Simulation summary

Task: estimate the r2SCAN+rVV10 result for BiSnSm (space group Cmcm).
Answer: ρ 9.24 g/cc, energy relative to competing phases 18 meV/atom and N(EF) 0.33 per eV per atom

Q: What does Meep, on r2SCAN+rVV10 give for Tb5S7 (space group C2/m)?
A: The wire-grid polarizer extinction ratio at 193 nm is 29.5 dB and the transmission of the wire grid at 193 nm is 27 %.